First-principles data

| Crystal | Case | Method | Remark | Cl-Al bond distance [Å] | H···A hydrogen-bond length (accepted from O) [Å] | Vertical distance above the highest heavy atom of the adsorbate-free surface [Å] |
|---|---|---|---|---|---|---|
| hydroxylated α-cristobalite SiO$_2$(101) (single silanols, 4.9 OH/nm²) | Cl atom (in CH3AlClO3; bonded to Al; accepting an H bond from O) of the adsorbed product of the step O-AlMeCl* + O3 → O-AlCl(CH2-OOOH)* (earlier: AlMe2Cl monomer binds at O-H and loses Me as CH4), adsorption density 0.61 nm⁻² | r2SCAN+rVV10 | the product may have lower forms | 2.15 | 2.17 | 1.9 |